Computed values

Compound  Case  Functional  Remark  Relative Al 2p3/2 binding energy (zero at Al bonded to O and 2 C in gas-phase Me2AlOiPr) [eV]
bare α-Al2O3(0001)  Al atom (bonded to O and 2 C, and to 3 O of the surface) of intact adsorbed AlMe2(OiPr), coverage 0.73 per nm²  HSE06 ΔSCF on r2SCAN+rVV10 geometries  not checked against measurements; at best metastable, as a reacted form is lower  0.44